Calculated properties

## thermal ALD of Cu onto Cu(111) with alternating Cu(P(CH3)3)(acac) and SiH(CH3)3 pulses, precursor first, doses: 10 Pa for 2 s then 100 Pa for 10 s, with 5 s purges, acac: acetylacetonate
a mean-field microkinetic model on optB88-vdW//rev-vdW-DF2 (worse than guessing on published processes) results
remark: this model missed its lab check; the model has no sink for the precursor's carbon, so any that stays limits growth; no growth of Cu, with solid SiO2 favoured; that may be false, as this functional puts deposition too far uphill; a gap in growth may be false, as a full layer can jam in the model
net number of Cu atoms deposited per unit area per cycle at 300 °C: 0.00 atoms/nm²
net number of Cu atoms deposited per unit area per cycle at 400 °C: 0.00 atoms/nm²